Computed values

crystal  case  theory  remark  result
gas-phase reaction BCl3(PMe3) → BCl3 + PMe3  -  PBE0-D3(BJ)  this method missed its lab check  bond dissociation enthalpy at 298 K 135.8 kJ/mol; reaction entropy at 298 K and 1 bar 165 J/(mol K)
the gas-phase reaction Sn(NMe2)2(OiPr)2 → Sn(NMe2)(OiPr)2 + NMe2  -  ωB97M-V//PBE0-D3(BJ)  not checked against measurements; unsure, as CCSD(T) disagrees  bond dissociation enthalpy at 298 K 246.0 kJ/mol; Gibbs energy of reaction at 298 K and 1 bar 182 kJ/mol; Gibbs energy of reaction at 500 K and 1 bar 137 kJ/mol; Gibbs energy of reaction at 700 K and 1 bar 93 kJ/mol
the gas-phase reaction GaMe2(SiCl3) → GaMe2 + SiCl3  -  ωB97M(2)//PBE0-D3(BJ)  not checked against measurements  bond dissociation enthalpy at 298 K 306.4 kJ/mol
gas-phase reaction Bi(iBu)3 → Bi(iBu)2 + iBu  -  ωB97M(2)//PBE0-D3(BJ)  not checked against measurements  bond dissociation enthalpy at 298 K 212.3 kJ/mol
gas-phase reaction Mo(PF3)4 → Mo(PF3)3 + PF3  -  r²SCAN-D4//PBE0-D3(BJ)  this method missed its lab check  bond dissociation enthalpy at 298 K 150.9 kJ/mol
gas-phase reaction CoCl2(NCMe) → CoCl2 + MeCN  NCMe: acetonitrile  PBE0-D3(BJ)  this method missed its lab check  bond dissociation enthalpy at 298 K 81.9 kJ/mol; reaction entropy at 298 K and 1 bar 102 J/(mol K)
gas-phase reaction TaCl3(NMe2)2 → TaCl2(NMe2)2 + Cl  -  ωB97M(2)//PBE0-D3(BJ)  -  bond dissociation enthalpy at 298 K 377.3 kJ/mol
gas-phase reaction GeCl3(OiPr) → GeCl3 + OiPr  -  PBE0-D3(BJ)  not checked against measurements  bond dissociation enthalpy at 298 K 342.0 kJ/mol; reaction entropy at 298 K and 1 bar 187 J/(mol K)